[DFT-HSE06] Mg on Ga's site near the interface of Si3N4 on the polar faces of GaN, 5.9 Å into the GaN from interface 1, the Ga face, (0001), of GaN against Si3N4 (remark: one site in one model; shallow levels aren't counted): stable charge state q for EF anywhere in the GaN band gap = -1 e